Crystal, Symmetry, Functional, Remark, E_form [eV atom⁻¹], experiment
Ti₄GaSi (titanium gallium silicide), "I422, No. 97", vdW-DF-cx, doubtful: it includes the strain energy of another functional's geometry, -0.51, -
gallium(III) arsenate (GaAsO₄), "I-4, No. 82", DFT (LDA), -, -1.73, GaAsO4 (P3121): formation enthalpy -240.6 kcal/mol (298 K)
NaRbKAs, F-43m, DFT-HSE06, -, -0.19, -
Sc₂InN₃ (scandium indium nitride), "Cmcm, No. 63", DFT (LDA), doubtful: it includes the strain energy of another functional's geometry, -1.50, -